Calculated properties

## alpha-quartz SiO2, pair made of germanium substituting for silicon and nitrogen substituting for oxygen, charge +1, spin 1, about C1 symmetry, nucleus: O with 2 Si at 1.58 to 1.64 Å, 2.6 Å from the atom with the most spin
HSE06 hybrid DFT results
net p spin on the atom (in its PAW sphere): 0.058 electrons

## monoclinic HfO2, iron substituting for hafnium, charge 0, spin 2, about C1 symmetry, nucleus: O with 3 Hf at 2.09 to 2.19 Å and 1 Fe at 2.26 Å, 2.26 Å from the atom with the most spin
HSE06 hybrid DFT results
remark: the ground state is unsure
net p spin on the atom (in its PAW sphere): 0.050 electrons